Ti$_{2}$Fe$_{2}$Ir$_{2}$GaAl (P-4m2); r²SCAN; average volume per atom: 13.2 A^3/atom
LiBa$_{2}$AgP$_{2}$ (P-6m2); r2SCAN+rVV10 shifted to the HSE06 gap; static refractive index n(0): 2.96; high-frequency dielectric constant ε$_{∞}$: 8.78; refractive index at a wavelength of 589 nm: 3.82; optical anisotropy Δn in the long-wavelength limit: 0.162; optical birefringence at 589 nm: 0.362; direct absorption onset at α = 1 μm⁻¹: 1.65 eV
Mg$_{2}$VO$_{4}$ (I4$_{1}$/amd); r2SCAN+U; electric field gradient V$_{zz}$ at Mg: -0.47 ×10²¹ V/m²; asymmetry parameter of the electric field gradient at Mg: 0.95; magnitude of e²qQ/h at the Mg site: 2.24 MHz; max. NQR freq. (Mg): 0.598 MHz; electric field gradient V$_{zz}$ at V: 8.80 ×10²¹ V/m²; asymmetry parameter of the electric field gradient at V: 0.00
Ag7Al (P4/mmm); r²SCAN; reflectance at 450 nm: 61 %; reflectance at 550 nm: 90 %; reflectance at 633 nm: 92 %; reflectance at 650 nm: 92 %
Hf$_{2}$RhZn (P4/mmm); r²SCAN; total DOS at the Fermi energy calculated with SOC: 0.52 per eV per atom; cohesive energy per atom with spin-orbit coupling (SOC): 5.25 eV atom⁻¹
Hf$_{4}$Ni$_{15}$Ga (P4/mmm); r²SCAN; nearest-neighbour Ni–Ga distance: 2.49 Å; Ni–Ni nearest-neighbor distance: 2.49 Å; nearest-neighbour Hf–Ni distance: 2.59 Å
BaNiFeF$_{7}$ (Cc); r2SCAN+U; second-order elastic constant C$_{11}$: 129 GPa; second-order elastic constant C$_{12}$: 39.3 GPa; second-order elastic constant C$_{13}$: 42.5 GPa; second-order elastic constant C$_{22}$: 105 GPa; second-order elastic constant C$_{23}$: 54.2 GPa; second-order elastic constant C$_{33}$: 87.9 GPa
BaAgGa$_{2}$Al (I-4m2); r²SCAN; bare Drude plasma energy: 4.74 eV; smallest eigenvalue of the unscreened plasma frequency tensor: 4.69 eV; lowest-energy plasmon: 11.66 eV; solar absorptance of an opaque sample: 43 %; fraction of daylight transmitted by a 10-nm-thick film: 21 %; spectral width of the hyperbolic regime: 0.00 eV
Sc$_{4}$AlGe$_{7}$ (I-4m2); r²SCAN; spectral width of the hyperbolic regime: 0.00 eV; average interband ε₂ between 800 and 2500 nm: 47
EuZn$_{2}$PN$_{4}$ (I-42m); r²SCAN; average volume per atom: 11.6 A^3/atom
CsPb$_{2}$NiCl$_{8}$ (P-1); r2SCAN+U+rVV10; nearest-neighbour Ni–Cl distance: 2.32 Å; nearest-neighbour Pb–Cl distance: 2.78 Å; nearest-neighbour Cs–Cl distance: 3.51 Å
NaScIn$_{2}$F$_{6}$ (R3m); r²SCAN; mean Bader atomic volume of sodium: 8.1 Å3; mean Bader atomic volume of scandium: 8.2 Å3; mean Bader atomic volume of indium: 27.0 Å3; mean Bader atomic volume of fluorine: 15.1 Å3
FrGdSe2 (R-3m); r2SCAN+rVV10; m$_{e}$* (∥ ab): 0.48 m0; conduction-band effective mass along c: 0.60 m0
Tm3Ni6Al2 (Im-3m); r²SCAN; imaginary dielectric function ε$_{2}$ (interband only) at 0.5 eV: 83; imaginary dielectric function ε$_{2}$ (interband only) at 0.75 eV: 66; imaginary dielectric function ε$_{2}$ (interband only) at 1 eV: 36; imaginary dielectric function ε$_{2}$ (interband only) at 1.25 eV: 25; imaginary dielectric function ε$_{2}$ (interband only) at 1.5 eV: 24; imaginary dielectric function ε$_{2}$ (interband only) at 2 eV: 32
CuNiMnTe$_{3}$ (P2$_{1}$/m); r2SCAN+rVV10; net magnetic moment μ: 0.46 μB per atom
Th3PN6 (Cmc21); r²SCAN; formation energy: -1.50 eV atom⁻¹
CdS (P4$_{2}$/mnm); r2SCAN+rVV10; hole effective mass in the ab plane: 1.5 m0; c-axis hole effective mass: 1.3 m0 [measured: CdS (wurtzite, P63mc): hole mass 0.7 m_e (in the basal plane, heavy hole), hole mass 0.81 m_e (along c, B valence band)]
WCo3 (I4/mmm); r²SCAN; max. atomic-sphere spin moment m$_{s}$: 1.30 Bohr magnetons
Y$_{5}$CuW$_{8}$O$_{32}$ (C2); r²SCAN; electron mass parallel to the b-axis: 1.6 m0; m$_{e}$* along a: 2.2 m0
CmIrH$_{6}$ (R-3m); r²SCAN; Cm spin moment magnitude (with SOC): 6.39 Bohr magnetons
Zr3PdPt2ZnGa2 (Amm2); r²SCAN; magnitude of e²qQ/h at the Zn site: 5.89 MHz; max. NQR freq. (Zn): 1.58 MHz; electric field gradient V$_{zz}$ at Ga: 3.17 ×10²¹ V/m²; asymmetry parameter of the electric field gradient at Ga: 0.71; magnitude of e²qQ/h at the Ga site: 13.1 MHz; max. NQR freq. (Ga): 7.07 MHz
SrHfO$_{3}$ (Imma); r²SCAN; average volume per atom: 13.7 A^3/atom
KErTe4 (P4/nbm); r2SCAN+rVV10; Te–Te nearest-neighbor distance: 2.80 Å; nearest-neighbour Er–Te distance: 3.17 Å; nearest-neighbour K–Te distance: 3.60 Å
Cs$_{2}$TcICl$_{5}$ (I4mm); r2SCAN+rVV10; Néel temperature: 22 K; MFA critical temperature T$_{c}$: 30 K; Curie–Weiss temperature: -38 K; energy span of the magnon dispersion: 5.8 meV; highest magnon speed: 4.4 km/s; minimum magnon velocity v$_{min}$: 2.9 km/s